Task: estimate the rev-vdW-DF2 result for S_Ti in C49-TiSi2(021) (Si termination, site depth 4.2 Å) (a < c < b setting, S displaced off-site) (remark: this method missed its lab check on pure metals; the real surface would probably be partly covered by its own adatoms; reference state: metastable, as a structure with a displaced host atom lies lower).
Answer: segregation energy E_seg with respect to the same type of site at a depth of 4.5 Å (negative if this site is favoured) 0.44 eV

Q: What does RPBE on r2SCAN geometries give for interstitial F at the coherent twin boundary on (111) in Pt [Fm-3m] (remark: not checked against measurements)?
A: The minimum segregation energy over the fault sites (E_seg < 0 when bound) is -0.582 eV.

Task: estimate the r2SCAN+rVV10 on rescaled rev-vdW-DF2 geometries result for a single H_Ti substitution 0.2 Å below the (100) surface of TiN (H at the side of the vacancy, vacancy formation included) (remark: the same calculation in rev-vdW-DF2 missed its lab check on pure metals; reference state: run without spin, though it may be magnetic).
Answer: segregation energy E_seg with respect to the same type of site at a depth of 4.2 Å (negative if this site is favoured) -0.40 eV

Task: estimate the r2SCAN (VASP) result for interstitial Li at the coherent twin boundary on (111) in InP [F-43m] (a rotation twin, charge +1) (remark: not checked against measurements; uncertain by about 0.005 eV from the potential step across the fault).
Answer: minimum segregation energy over sites in the planar fault, for the side of the polar fault on which the defect has the lower energy, negative if bound to the fault 0.006 eV and minimum segregation energy over sites near the planar fault, for the side of the polar fault on which the defect has the lower energy, negative if bound to the fault -0.004 eV

Q: What does r2SCAN (VASP) give for Sc_Cd at the (0001) I2 stacking fault in cadmium selenide [P63mc] (charge state +1) (remark: not checked against measurements; uncertain by about 0.01 eV from the potential step across the fault)?
A: The dopant segregation energy at the site closest to the fault plane, taken from the side of the polar fault with the lower dopant energy, negative values meaning segregation is favored is 0.053 eV and the minimum segregation energy over sites near the planar fault, for the side of the polar fault on which the defect has the lower energy, negative if bound to the fault is 0.021 eV.

Task: estimate the RPBE on rescaled rev-vdW-DF2 geometries result for Sb in place of one Al atom in the top plane of the Al-terminated NiAl(100) surface (remark: the same calculation in rev-vdW-DF2 missed its lab check on pure metals; run without spin, though it may be magnetic; metastable, as the impurity lies lower away from the site).
Answer: segregation energy E_seg with respect to the same type of site at a depth of 5.7 Å (negative if this site is favoured) -2.40 eV

Task: estimate the rev-vdW-DF2 result for a single Nb-for-Cu substitution 1.0 Å under the terminating Al plane of θ-CuAl2(001) (remark: this method missed its lab check on pure metals; reference state: a whole plane shifted sideways, so it may depend on the slab's size).
Answer: segregation energy E_seg with respect to the same type of site at a depth of 3.5 Å (negative if this site is favoured) -0.72 eV

Task: estimate the r2SCAN+rVV10 on rescaled rev-vdW-DF2 geometries result for Sc_Si in ScSi(010) (Sc termination, depth 2.1 Å) (axes labelled so that c < a < b, relaxed Sc sits off its lattice site) (remark: the same calculation in rev-vdW-DF2 missed its lab check on pure metals; a host atom moved far off its site; reference state: run without spin, though it may be magnetic).
Answer: segregation energy E_seg with respect to the same type of site at a depth of 5.4 Å (negative if this site is favoured) -0.33 eV

Task: estimate the RPBE on r2SCAN geometries result for substitutional Cl on the N site at the coherent (111) twin boundary with the mirror plane on the cation layer in hafnium nitride [Fm-3m] (remark: not checked against measurements; the reference site may not be converged).
Answer: segregation energy at the site closest to the fault plane (negative = bound) -0.178 eV